DFT results

Crystal, Symmetry, Functional, Result
YSc2MgZn4, R-3m, r2SCAN, nearest-neighbour Mg–Zn distance 2.85 Å; nearest-neighbour Sc–Zn distance 2.85 Å; nearest-neighbour Y–Zn distance 2.95 Å
tetragonal YbCoIn5, "P4/mmm, no. 123", r2SCAN, formation energy -0.28 eV per atom
monoclinic CaAg2CoF6, "P2_1/c, no. 14", r²SCAN+U, nearest-neighbour Co–F distance 2.04 Å; nearest-neighbour Ca–F distance 2.24 Å; nearest-neighbour Ag–F distance 2.40 Å
rhombohedral La8GeP3Te4, "R-3m, no. 166", r²SCAN+rVV10, C11 114 GPa; C12 34.3 GPa; C13 50.4 GPa; C33 99.3 GPa; C44 54.0 GPa; C14 -21.8 GPa
monoclinic Ni2Pd6Pt, "C2/m, no. 12", r2SCAN, ρ × λ (worst axis) 13.6 ×10⁻¹⁶ Ω m²; spin polarisation of the current 40 %
tetragonal Sc2TiAl, "P4/mmm, no. 123", r2SCAN, CIE 1976 lightness 78; CIE 1976 a* coordinate 3; yellowness (b*) 6; C*_ab 7
orthorhombic GdIrH3, "Cmcm, no. 63", r2SCAN, saturation magnetisation μ_0M_s 1.58 T; spin polarisation at the Fermi level 11 %
orthorhombic HoAlGe, "Cmcm, no. 63", r2SCAN, unscreened free-carrier plasma energy ħω_p 4.27 eV; lowest of the three principal unscreened plasma energies 3.43 eV; lowest plasmon energy 15.73 eV; solar-weighted absorptance of an optically thick sample 45 %; visible light transmittance of a 10 nm film 21 %; hyperbolic spectral bandwidth Δ(ħω) 0.00 eV
orthorhombic Ba2SrBi2, "Ibam, no. 72", r²SCAN shifted to the HSE06 gap + SOC, refractive index extrapolated to infinite wavelength 3.06; ε_inf 9.34; RI at 589 nm 3.34; optical anisotropy Δn in the long-wavelength limit 0.150; optical birefringence at 589 nm 0.517; absorption threshold for vertical transitions at α = 1 μm⁻¹ 0.83 eV
LiHo3Ge2O8F2, C2/c, r2SCAN, B/G 1.64; compressional wave velocity 5.34 km s⁻¹; transverse acoustic velocity 3.10 km s⁻¹; mean sound speed 3.44 km s⁻¹; Debye temperature (Θ_D) 446 K; minimum lattice thermal conductivity κ_min 1.2 W m⁻¹ K⁻¹
hexagonal ordered ZrAs0.5P0.5, "P6_3/mmc, no. 194", r2SCAN, K_0 135 GPa
rhombohedral Mg2Ni3Ir, "R-3m, no. 166", r2SCAN, interband contribution to ε_2 at 0.5 eV 109; interband contribution to ε_2 at 0.75 eV 63; interband contribution to ε_2 at 1 eV 48; interband contribution to ε_2 at 1.25 eV 34; interband contribution to ε_2 at 1.5 eV 27; interband contribution to ε_2 at 2 eV 20
tetragonal KCuAsO4, "I-4, no. 82", HSE06, highest Cu on-site moment magnitude within atom-centered spheres 0.78 μB
monoclinic NiRh3Pt4, "C2/m, no. 12", r²SCAN + SOC, magnetic anisotropy constant K 1.84 MJ/m³; E_MAE 1.3 meV per magnetic atom; μ₀H_a 15 T; dimensionless magnetic hardness (κ) 5.08; BH_max limit 18 kJ/m³; magnetization due to electron spin 0.30 T
orthorhombic In4Bi, "Cmce, no. 64", r²SCAN+rVV10, "absorption cross section per particle volume (C_abs/V) for a small sphere immersed in water, 400 to 700 nm 8.1 μm²/μm³; absorption cross section per particle volume (C_abs/V) for a small sphere immersed in water, 700 to 1350 nm 1.8 μm²/μm³"
monoclinic C5H5CuIN3O, "C2/c, no. 15", r²SCAN+rVV10, K_0 17 GPa
rhombohedral Li2Ga3SbO8, "R-3m, no. 166", r²SCAN shifted to the HSE06 gap, absorption threshold for vertical transitions at α = 1 μm⁻¹ 5.18 eV; theoretical blueshift of the absorption onset from the bandgap 0.46 eV; absorption threshold for vertical transitions at α = 10 μm⁻¹ 5.74 eV; direct absorption coefficient at 589 nm 0.00 per μm; ideal PCE at 0.5 μm absorber thickness (direct transitions only) 0.0 %
orthorhombic La2AlSi3, "Imm2, no. 44", r2SCAN, intraband plasma frequency 3.89 eV; root-mean-square Fermi velocity 6.36 ×10⁵ m/s; product of resistivity and mean free path 21.6 ×10⁻¹⁶ Ω m²; plasma frequency along the direction where it is lowest 3.39 eV; maximum Drude plasma frequency 4.62 eV; ρλ product along the best axis 16.0 ×10⁻¹⁶ Ω m²
trigonal CuRhF6, "P-31c, no. 163", r2SCAN, "m*_DOS (electrons) 10 m0; conduction-band effective DOS at 300 K 8.4e+20 per cm³; separation between the lowest conduction band and the next one of the same spin 0.00 eV; energy separation to the opposite-spin conduction band minimum 1.99 eV; effective mass of a hole (m*_h) 3.1 m0; m*_DOS,h 3.8 m0"
VPd3, I4/mmm, r2SCAN, partial DOS of V 3d states at E_F per eV and V atom 2.31; partial DOS of Pd 4d states at E_F per eV and Pd atom 0.42
Ba2Ru4Ge3As, Amm2, r2SCAN, unscreened free-carrier plasma energy ħω_p 2.87 eV; lowest of the three principal unscreened plasma energies 2.47 eV; lowest plasmon energy 12.28 eV; solar-weighted absorptance of an optically thick sample 56 %; visible light transmittance of a 10 nm film 33 %; hyperbolic spectral bandwidth Δ(ħω) 0.00 eV
tetragonal Pd3ZnAl2, "P4/mmm, no. 123", r2SCAN, partial DOS of Pd 4d states at E_F per eV and Pd atom 0.22; partial DOS of Zn 3d states at E_F per eV and Zn atom 0.007; partial DOS of Al 3p states at E_F per eV and Al atom 0.32
Ta5Nb2Ni6, R-3m, r2SCAN, hyperbolic spectral bandwidth Δ(ħω) 0.00 eV; average imaginary part of the interband relative permittivity (800–2500 nm) 66
orthorhombic Sr3Pd2Zn3, "Cmcm, no. 63", r2SCAN, electronic DOS at the Fermi energy 0.50 per eV per atom